Computed values

Task: estimate the r2SCAN+U result for Cu2MoO4 [R-3].
Answer: G-modulus 9 GPa and Young's modulus E 25 GPa

Task: estimate the r2SCAN meta-GGA result for Be2Al8SiO16 [R3m].
Answer: G-modulus 128 GPa and Young's modulus E 320 GPa

Task: estimate the r2SCAN+rVV10 result for In4GaN5 [Cmc21].
Answer: G-modulus 64 GPa and Young's modulus E 168 GPa

Q: What does r2SCAN meta-GGA give for Mg4Ga2SiB2 [P-6m2]?
A: The G-modulus is 38 GPa and the Young's modulus E is 98 GPa.

Task: estimate the r2SCAN meta-GGA result for SnICl [P3m1].
Answer: G-modulus 5 GPa and Young's modulus E 14 GPa

Task: estimate the r2SCAN meta-GGA result for NaBe6Al4SbO15 [R3m].
Answer: G-modulus 125 GPa and Young's modulus E 306 GPa

Task: estimate the r2SCAN+rVV10 result for Zn12GaAl3Sb8Te10 [P21].
Answer: G-modulus 27 GPa and Young's modulus E 68 GPa

Task: estimate the r2SCAN meta-GGA result for Be4HfN4 [I4/m].
Answer: G-modulus 148 GPa and Young's modulus E 368 GPa